Calculations on europium(II) chloride fluoride [P4/nmm] with hybrid DFT (HSE06) yield a band gap by HSE06 of 3.12 eV.
With hybrid DFT (HSE06), we obtain for La2NiCoO6 [R-3] a band gap by HSE06 of 1.26 eV.
Calculations on MgMnWBr7 [P2/c] with hybrid DFT (HSE06) yield a band gap by HSE06 of 2.80 eV.
Calculations on Li2MnTiO4 [I-4m2] with hybrid DFT (HSE06) yield a band gap by HSE06 of 1.34 eV.
Calculations on Tl2Pb3Se4 [P-3m1] with hybrid DFT (HSE06) yield a band gap by HSE06 of 0.64 eV.
Calculations on CrVO2 [P2/c] with hybrid DFT (HSE06) yield a band gap by HSE06 of 0.00 eV.
With hybrid DFT (HSE06), we obtain for CsZn4SbAs2 [R-3m] a band gap by HSE06 of 0.30 eV.
With hybrid DFT (HSE06), we obtain for Rb3VF5 [P4/mmm] a band gap by HSE06 of 3.00 eV.